Calculated properties

The reaction O-Zr(MeCp)2(OMe)* + H2O → O-Zr(MeCp)2(OH)* + MeOH (co-reactant's ligand exchange; following O-H* + Zr(MeCp)2Me(OMe) → O-Zr(MeCp)2(OMe)* + CH4; the grafted Zr is bonded to one O of the surface) on SiO$_2$(101) (α-cristobalite, 4.9 single silanols/nm²) (A$_{cell}$ = 1.63 nm²) was studied in r²SCAN+rVV10 (remark: not checked against measurements), where its adsorption energy before reaction (negative if bound) equals -0.52 eV, its reaction energy (from the separated reactants to the separated products) equals 0.03 eV, its reaction energy (from the separated reactants to the separated products, at the best site found) equals -0.05 eV, its reaction energy (from the separated reactants to the adsorbed products, before desorption) equals -0.43 eV and its desorption energy of the gaseous product equals 0.47 eV.
The reaction Si(SiH3)4(g) → Si(SiH3)3* + SiH3* (dissociative adsorption; the two halves go to facing atoms of two dimer rows) at whichever two nearby dimer atoms give the lowest path (bare Si and bare Si) on clean Si(001)-2×1 (2.36 nm² cell) was studied in RPBE//r²SCAN+rVV10 (remark: not checked against measurements), where its adsorption energy before reaction (negative if bound) equals 0.16 eV and its reaction energy (from the separated reactants to the product, at the best site found) equals -1.52 eV.
The reaction SiH3Cl(g) → SiH3* + Cl* (dissociative adsorption) at the two atoms of one dimer (bare Ge and bare Ge) on otherwise Cl-covered Ge(001)-2×1 (2.56 nm² cell) was studied in rev-vdW-DF2//r²SCAN+rVV10 (remark: not checked against measurements), where its adsorption energy before reaction (negative if bound) equals -0.67 eV and its reaction energy (from the separated reactants to the product) equals -1.20 eV.